DFT results

Compound; Symmetry; Case; Functional; Remark; Result
NbSi2; P6222; dissolved Li, rich limits set by the pure elements or spontaneous vacancies, ignoring other compounds; optB86b-vdW on r²SCAN geometries; not checked against measurements; "activation energy for interstitial diffusion at equilibrium under Nb-rich conditions, referenced to the most stable site 3.09 eV; activation energy for interstitial diffusion at equilibrium under Si-rich conditions, referenced to the most stable site 2.65 eV"
V2N; P-31m; dissolved Fe, rich limits set by the pure elements or spontaneous vacancies, ignoring other compounds; PBEsol on r²SCAN geometries; not checked against measurements; "activation energy for interstitial diffusion at equilibrium under V-rich conditions, referenced to the most stable site 3.26 eV; activation energy for interstitial diffusion at equilibrium under N-rich conditions, referenced to the most stable site 4.95 eV"